| crystal | case | functional | remark | O K-edge XANES peak energy (peak 5 of 5) [eV] |
|---|---|---|---|---|
| amorphous InGaZnO4 of low density (4.75 g/cm³) | O atom (neighbours Zn at 1.95 Å (which has 4 O), Zn at 2.00 Å (4 O), Zn at 2.05 Å (4 O), In at 2.06 Å (6 O)), defect-free, quenched sample 3, 1 eV broadening, energy scale calibrated to ZnO's measured peak | r2SCAN with a full core hole | such values missed their lab check; a learned potential made the glass | 546.7 |